DFT (r2SCAN) gives the (10-10) surface plane of NiCuSb<sub>2</sub> in P-3m1, #164 (14.0 Å thick layer) an average nearest-neighbor distance ⟨d<sub>NN</sub>⟩ of 2.542 Å, a slab thickness between the outermost nuclei of 12.58 Å and a smallest interatomic separation of 2.491 Å.